We ran r²SCAN+rVV10 on the band of the umbrella of CH3 bonded to O (one mode per cell) at the reacting site after the step O-H* + SiMe3(OMe) → O-SiMe2(OMe)* + CH4 on α-cristobalite SiO2(101) with 4.9 single silanols per nm² (1.6 nm² cell) (remark: such values missed their lab check in r2SCAN+rVV10; the product may have lower forms) and found that its vibrational frequency in the harmonic approximation is 1471 1/cm and its harmonic frequency of the deuterated isotopologue (D replacing H) is 1111 1/cm.

We ran DD-r²SCAN on a substitutional Se dopant (Se_C) in cubic diamond (C) (total magnetization (μB): 0 for q = +2, 1 for q = +1) (remark: the carrier changes its orbital on the way; such barriers missed their lab check, and real ones can be far lower) and found that its Marcus barrier for electron capture in charge state +2 is 1.59 eV and its Marcus barrier height for hole trapping at the defect with charge +1 is 2.43 eV.

We ran r²SCAN+rVV10 on the reaction SnH3* + H* → SnH2* + H2(g) (elimination from an adsorbed fragment; the group's H leaves with the other site's H) at the two atoms of one dimer (Ge-SnH3 and Ge-H) on otherwise H-passivated Si(001)-(2 × 1) surface (simulation box cross-sectional area: 2.36 nm2) (remark: not checked against measurements; the path ends above the lowest product, and the step's own rise may be far lower; the path's product lies well above the lowest) and found that its overall activation energy (maximum energy increase from any state to any later state, including desorption) is 1.77 eV.

When the reaction GeH4(g) + Cl* → GeH3* + HCl(g) (exchange with a surface group; the two bonds swap partners) at a surface Sn atom next to Ge on Ge(001)-(2×1):Cl (slab model with a 2.56 nm² lateral cell) is calculated with r²SCAN+rVV10 (remark: not checked against measurements), the forward reaction barrier from the adsorbed state is 1.48 eV, the ΔETS with reactants at infinite separation as reference is 1.31 eV, the backward barrier from the adsorbed products is 1.39 eV and the overall activation energy, largest rise from any state to a later one, with desorption included is 1.48 eV.

We ran PBEsol on the band of the C-C stretch of CH bonded to two C and Ru (mixed with the bend of CH bonded to two C and Ru; the 5th highest in wavenumber of 5 such; one mode per cell) at the reacting site after the step RuCp2 → Ru(C5H5)* + C5H5* on pristine Ru(0001) slab (computational cell 1.0 nm² in area) (remark: not checked against measurements; the product may have lower forms) and found that its integrated IR absorption intensity per cell, polarised along the surface normal is 0.0 km/mol.

When cyclo[CCH(O)CH2CH2CHCHCH2CH2]_ad + O_ad → cyclo[CCH(O)CH2CH2CCHCH2CH2]_ad + OH_ad on the (100) surface of Rh is calculated with RPBE//rev-vdW-DF2, the activation barrier with respect to the separately adsorbed reactants is 1.23 eV.

When a slab model of the antipolar orthorhombic Pbca ZrO2 (001) surface (free-standing, 6 cation layers) (bare slab with 2 Al replacing surface-layer Zr and 1 oxygen vacancy per 53 Å² in-plane cell, indices in the 10.1 × 5.3 × 5.1 Å basis) is calculated with r²SCAN+rVV10 (remark: not checked against measurements), the mean doping-induced bond-vector change in cation layer 1 from the dopant-side face is 0.54 angstrom, the mean doping-induced bond-vector change in cation layer 2 from the dopant-side face is 0.17 angstrom, the mean doping-induced bond-vector change in cation layer 3 from the dopant-side face is 0.08 angstrom, the mean doping-induced bond-vector change in cation layer 4 from the dopant-side face is 0.03 angstrom, the mean doping-induced bond-vector change in cation layer 5 from the dopant-side face is 0.01 angstrom and the mean doping-induced bond-vector change in cation layer 6 from the dopant-side face is 0.01 angstrom.

We ran PBEsol on a perfect crystal of bcc Mo (minimal cell that admits no slip, under tension along the (110) plane normal at 0 K, no transverse strain or shear, positive stress means tension) and found that its σnn(ε = 30%) is 46.6 GPa, its σnn(ε = 33%) is 46.1 GPa and its σnn(ε = 36%) is 45.2 GPa.

We ran r2SCAN on heavily arsenic-doped ZnTe (F-43m, 1.1×10²¹ dopant atoms/cm³ on 6.25% of the tellurium sites) (periodic impurity array (q = 0), undoped r2SCAN+rVV10 latt. params., w/o SOC) (remark: the same calculation in HSE06 missed its lab check) and found that its theoretical ΔEg (undoped host, same hole density, jellium background) is 0.020 eV, its optical band gap widening (undoped host, same hole concentration, jellium background) is 0.472 eV, its Drude effective mass of the pure host with as many valence-band holes on a homogeneous negative background is 0.547 m_0 and its unscreened plasmon energy of the undoped host at matched hole density in a homogeneous neutralizing background is 1.67 eV.

We ran harmonic transition-state theory on RPBE//rev-vdW-DF2 on the reaction SiH3Cl* → SiH2Cl* + H* on Ni/Si-terminated NiSi(111) precovered with 1.9 (Cp) per nm² (1.54 nm² cell) (remark: an adsorbed state may be short-lived; the surface itself rearranges; the reactant is unbound in this method, so this means little) and found that its log10(k1/s⁻¹), forward step, T = 200 °C is 11.0, its log10(k1/s⁻¹), forward step, T = 300 °C is 11.2 and its log10(k1/s⁻¹), forward step, T = 400 °C is 11.4.

We ran r²SCAN+rVV10 on r²SCAN geometries on the recoil ejection of Cl from the surface of Si(110), with one H on each top Si atom, then modified (added HCl: 3.2 per nm²) (kick along the outward normal to the Cl atom, which has 1 Cl-Si bond to the surface and is outermost, 1.25 nm² cell at 0 K) (remark: the same calculation in r2SCAN missed its lab check on differences between elements' cohesive energies) and found that its energy cost of removing a neutral chlorine atom with all atomic positions fixed is 4.58 eV.

When adsorbed WF6 on tetragonal WSi2(112) (Si termination, Si precoverage 14.5 nm⁻²) (slab area 1.24 × 10⁻¹⁴ cm² per cell) is calculated with RPBE//rev-vdW-DF2 (remark: the same calculation in rev-vdW-DF2 missed its lab check on clean surfaces; an adsorbed state may be short-lived; the search may have missed a lower arrangement of the layer), the adsorbate binding energy (negative = attractive) is 0.07 eV.

When an added Se atom (bonded to 2 Si at 2.29 Å and 1 Al at 2.38 Å; 1.4 Å into the amorphous Si3N4 from the interface at the metal face (0001) of Al0.25Ga0.75N) at an N dangling bond (backed by two Si and one Al) with Se in place of the N (charge +1; spin moment 1 μB; 1.4 Å into the amorphous Si3N4 from the interface at the metal face (0001) of Al0.25Ga0.75N) in a stack of Al0.25Ga0.75N capped with Si3N4 on its polar surfaces is calculated with r²SCAN ΔSCF on HSE06 geometries (remark: atoms' shifts narrowly missed their lab check; one small model of the interface; the mean of any spin-split line; its carriers may lie in a trap of the stack's own), the Se 3d binding-energy shift from gaseous H2Se, with the solid referenced to the VBM of Al0.25Ga0.75N and the gas to the vacuum level is -9.14 eV.

When a Ga atom (bonded to 5 O; 3.98 Å from the defect) at an O vacancy holding one H (charge +1; as H on metal; the missing O was bonded to 3 Ga; nearest metals Ga at 1.8 Å, Ga at 2.2 Å, Ga at 2.3 Å, Ga at 3.1 Å and Ga at 3.6 Å) in amorphous-phase Ga2O3 is calculated with r2SCAN (remark: such values missed their lab check; a learned potential made the glass; the sign means little, as η is near 1), the ⁷¹Ga quadrupole coupling constant (C_Q) is 12.5 MHz and the electric-field-gradient (EFG) asymmetry η is 0.98.

We ran optB88-vdW//rev-vdW-DF2 on the dissociation of adsorbed AlH2(Me-amd) into adsorbed AlH2 and adsorbed Me-amd on Cu(111) (Me-amd: N,N'-dimethylacetamidinate) (remark: this method puts whole depositions too far uphill) and found that its ΔE_rxn (species adsorbed separately) is 0.63 eV.

We ran ωB97M-V/SMD//B3LYP-D4 on wet H3PO4 etching of the Si–O bond in Si(CH3)2–O of the cyclic organosilicate low-k model Si(CH3)2O(SiH2O), aqueous (3 additional explicit water molecules, 1 M etchant, associative mechanism) (remark: this method missed its lab check) and found that its gas-phase electronic component of the free-energy barrier at 25 °C is -80.1 kJ/mol, its ΔΔG‡_solv (continuum model, 25 °C) is 70.1 kJ/mol, its ZPE correction to the activation free energy at 25 °C is 6.5 kJ/mol, its thermal enthalpy correction to ΔG‡ (excluding ZPE) at 25 °C is -1.2 kJ/mol and its ΔG‡ − ΔH‡ at 25 °C (entropic term, −TΔS‡) is 58.0 kJ/mol.

When Rh substituting for Ga (Rh_Ga) in GaAs (gallium arsenide) (charge +2, atom: Ga with 4 As at 2.44 to 2.52 Å, 4.0 Å from the defect) is calculated with r2SCAN, the QTAIM atomic charge of Ga in the ground state is 0.65 e and the defect-induced change in the Bader charge on gallium is -0.02 e.

We ran ωB97X-D3(BJ) on the transition state of the gas-phase protolysis TiCl3F + HF → TiCl2F2 + HCl (singlet path) and found that its length of the breaking Ti–Cl bond is 2.51 angstrom, its Mayer bond order (MBO) of the Ti–Cl bond being broken is 0.62, its length of the breaking H–F bond is 1.17 angstrom, its Mayer bond order (MBO) of the H–F bond being broken is 0.41, its forming Ti–F bond length is 1.98 angstrom and its Mayer bond order of the incipient Ti···F bond is 0.51.

When an O atom (bonded to 1 Ga and 2 Zn; 3.45 Å from the defect) at an O vacancy (charge +2; the missing O was bonded to 4 Zn; nearest metals Zn at 2.1 Å, Zn at 2.6 Å, Zn at 2.7 Å, Zn at 2.8 Å and Zn at 3.4 Å) in a-Ga-Zn-O (cation ratio Ga:Zn = 1:5) is calculated with HSE06 on r²SCAN geometries (remark: such values missed their lab check; a learned potential made the glass), the ¹⁷O C_Q is 4.67 MHz.

We ran r²SCAN+rVV10 on rev-vdW-DF2 geometries on an ordered monolayer of the sulfonic acid C8H18O3S (R-SO3H → RSO3* + ½ H2, R = octyl) on pristine (111) facet of Ir (3.93 molecules per square nanometre, with 1 in the computational cell) (remark: not checked against measurements) and found that its bare-surface work function Φ0 is 5.64 eV.

When an O atom (bonded to 3 In and 1 Ga; to 3 In and 2 Ga without the defect; 2.93 Å from the defect) at an O vacancy (charge +2; the missing O was bonded to 3 Ga; nearest metals Ga at 2.2 Å, Ga at 2.5 Å, Ga at 2.6 Å, Ga at 2.8 Å and Ga at 3.1 Å) in a-In-Ga-O (cation ratio In:Ga = 2:1) is calculated with HSE06 on r²SCAN geometries (remark: such values missed their lab check; a learned potential made the glass; the structure isn't a minimum in HSE06), the ¹⁷O C_Q is 2.35 MHz.

We ran ωB97M-V/SMD//B3LYP-D4 on the aqueous oxidation of the Si-Si bond of Si(OSiH3)(SiH3)(OH)-SiH3 (a cluster model of silicon with oxygen) by peracetic acid (3 further explicit waters, etchant at 1 mol/L, a second alternative to the lowest path found, one-step oxidation) (remark: this method missed its lab check) and found that its overall free-energy barrier ΔG‡ (25 °C, largest climb from the reactants or any earlier minimum) is 84.7 kJ/mol.

We ran HSE06 on r²SCAN geometries on an In atom (bonded to 6 O at 2.14 to 2.28 Å) in a-In-Zn-O (cation ratio In:Zn = 5:1) (defect-free, melt-quenched sample 5) (remark: such values missed their lab check, which had only other elements; a learned potential made the glass) and found that its ¹¹⁵In nuclear quadrupole coupling constant (C_Q) is 135 MHz.

We ran HSE06 ΔSCF on r²SCAN+rVV10 geometries on a C atom (in C2H7OSn; bonded to 3 H and Sn; one of 2 alike) of the adsorbed product of the step O-SnMe3* + H2O → O-SnMe2(OH)* + CH4 (earlier: SnMe4 binds at O-H and loses Me as CH4) on hydroxylated wurtzite ZnO(0001), with 5.6 bridging OH per nm² (coverage 0.92 per nm²) (remark: its lab check passed, but had no case like this; the slab has an unscreened polarization field; the slab's own field lowers the top's lines by roughly 0.2 eV against the substrate's; the product may have lower forms) and found that its C 1s BE (vs. E_vac of the adsorbate-free surface, one-point calibration to experiment) is 288.06 eV.

When the vapor-phase protonolysis MeCpPtMe3 + CH3CH2OH → Pt(CH3CH2O)(CH3)3 + MeCpH (MeCpH: 1-methylcyclopentadiene) is calculated with transition-state theory with Eckart tunneling on PW6B95-D3(BJ)//ωB97X-D3(BJ) (remark: the same calculation in ωB97M-V missed its lab check on rates), the log10 of the bimolecular rate constant in cm³/(molecule·s) at 100 °C (high-pressure limit) is -29.0, the log10 of the bimolecular rate constant in cm³/(molecule·s) at 200 °C (high-pressure limit) is -25.9, the log10 of the bimolecular rate constant in cm³/(molecule·s) at 300 °C (high-pressure limit) is -24.1 and the log10 of the bimolecular rate constant in cm³/(molecule·s) at 400 °C (high-pressure limit) is -22.8.

We ran LAK on r²SCAN geometries on a Ga atom (bonded to 4 O; 2.85 Å from the defect) at interstitial H (charge +1; as a hydroxyl; nearest metals Ga at 2.4 Å, In at 2.8 Å, Ga at 2.8 Å, Ga at 3.0 Å and In at 3.1 Å) in amorphous oxide with a metal composition of In:Ga:Zn = 1:4:1 (remark: such values missed their lab check; a learned potential made the glass; the sign means little, as η is near 1) and found that its ⁷¹Ga quadrupole coupling constant (C_Q) is 9.1 MHz.

We ran harmonic transition-state theory on RPBE//rev-vdW-DF2 on Al(CH3)2Cl2_ads + Cu_ads → Al(CH3)Cl2_ads + Cu(CH3)_ads on the η2-CuAl(001) surface (axes b < c < a) terminated by both Al and Cu (remark: the saddle is only one stage's, and another may be higher; DFT didn't follow the whole path) and found that its log10(kf/s⁻¹) at 200 °C, per site at unit coverages is 4.3, its log10(kf/s⁻¹) at 300 °C, per site at unit coverages is 5.6, its log10(kf/s⁻¹) at 400 °C, per site at unit coverages is 6.6 and its base-10 logarithm of the per-site reverse rate constant in s⁻¹ at 300 °C and unit coverages is 1.6.

We ran ωB97X-D3(BJ) on the protonolysis reaction Hf(CH3O)3I(g) + HI(g) → Hf(CH3O)2I2(g) + CH3OH(g) and found that its new Hf–I bond length in the first product is 2.70 angstrom, its MBO(Hf–I) for the new bond in the first product is 1.04, its Hirshfeld charge of Hf in the first product is 0.65 e, its length of the newly formed H–O bond in the second product is 0.96 angstrom and its Mayer bond index for the H-O bond formed in the second product is 0.98.

When inward diffusion of N at the Si-terminated tetragonal MoSi2(112) surface (the most weakly bound atom of an adsorbed layer of 4.8 N atoms/nm² (4 per cell), with the others left on the surface, from its most stable site up to 2.15 Å deep to that 2.15 to 4.3 Å deep) is calculated with RPBE on rescaled rev-vdW-DF2 geometries (remark: not checked against measurements; not the effective barrier, as the route passes a lower minimum that would trap the atom), the transition-state energy relative to the initial state, excluding zero-point energy is 1.66 eV.

When the O atom (of those within 4 Å) whose 1s level changes most at an O vacancy (charge 0) in a-Ga-Zn-O (cation ratio Ga:Zn = 1:1) is calculated with LAK ΔSCF on r²SCAN geometries (remark: not checked against measurements; a learned potential made the glass; some sites include a lasting rearrangement of the glass), the ΔEB(O 1s) relative to the O average in the defect-free film (mean of the 4 sites coordinated to 3 Ga) is 0.22 eV, the mean O 1s binding-energy shift of the 6 sites coordinated by 1 Ga and 2 Zn, referenced to the mean for O in the defect-free film is -0.61 eV and the mean O 1s binding-energy shift of the 5 sites coordinated by 1 Ga and 3 Zn, referenced to the mean for O in the defect-free film is -0.16 eV.

When an In atom (bonded to 6 O; 3.96 Å from the defect) at an O vacancy holding one H (charge +1; as H on metal; the missing O was bonded to 2 In, 1 Ga and 1 Zn; nearest metals Ga at 1.9 Å, Zn at 2.1 Å, In at 2.3 Å, In at 2.7 Å and In at 3.2 Å) in amorphous oxide with a metal composition of In:Ga:Zn = 3:2:1 is calculated with HSE06 on r²SCAN geometries (remark: such values missed their lab check, which had only other elements; a learned potential made the glass), the ¹¹⁵In nuclear quadrupole coupling constant (C_Q) is -169 MHz.

We ran rev-vdW-DF2 on CHCHCHCHCH* on Co/Si-terminated CoSi2(110) (remark: this method missed its lab check) and found that its formation energy referenced to gas-phase CH4 and H2 is 4.92 eV.